Compound & Symmetry & Functional & Modulus of elasticity in shear [GPa] & Elastic modulus (E) [GPa] & Poisson ratio & Density [g/cc] & Bulk modulus [GPa] & Elastic anisotropy (universal index) \\
\hline
La$_{2}$Ni$_{3}$Ge (lanthanum nickel germanide) & P$\bar{6}$m2 & DFT-r2SCAN & 29.5 & 80.0 & 0.35 & 7.24 & 90.4 & 0.20 \\
NiSnTeO6 & P-31c & r2SCAN+U & 106 & 269 & 0.27 & 6.72 & 195 & 0.22 \\